According to r2SCAN+rVV10, the band of the Si-O stretch of O bonded to Hf and Si (mixed with the Hf-O stretch of O bonded to Hf and Si; one mode per cell) at the reacting site before the step O-Hf(NEtMe)(OH)2* + H2O → O-Hf(OH)3* + HNEtMe (earlier: Hf(NEtMe)4 binds at O-H and loses NEtMe as HNEtMe, then H2O replaces the grafted group's NEtMe with OH, releasing HNEtMe (twice)) on α-cristobalite SiO₂(101) surface with 4.9 single silanol groups per nm² (1.6 nm² supercell) (remark: such values missed their lab check in r2SCAN+rVV10) has a ν̃_harm of 1057 cm⁻¹ and a harmonic wavenumber after deuteration (H → D) of 1053 cm⁻¹.